| Formula | System | Theory | Remark | Energy of the parent bulk crystal relative to the bulk monoclinic (P21/c) phase [meV per cation] |
|---|---|---|---|---|
| free-standing (011) slab of polar orthorhombic (Pca21) Hf0.5Zr0.5O2 with 8 cation layers | P ∥ c, alternating Hf/Zr planes, 1 NH3(ads)/37 Å² on each face | one-shot HSE06 on r2SCAN+rVV10 orbitals and geometries | not checked against measurements | 66.1 |
| free-standing (111) slab of polar orthorhombic (Pca21) HfO2 with 2 cation layers | pristine surfaces, polar along [001], lateral lattice parameters relaxed, initial cell areas, faces identified by the initial polarization | r2SCAN+rVV10 | not checked against measurements | 44.8 |
| Pbcn ZrO2 (001) slab in vacuum (4 cation layers) | indexed with a = 5.0 Å, b = 5.6 Å, c = 5.2 Å, no adsorbates | r2SCAN on r2SCAN+rVV10 geometries | not checked against measurements | 125.9 |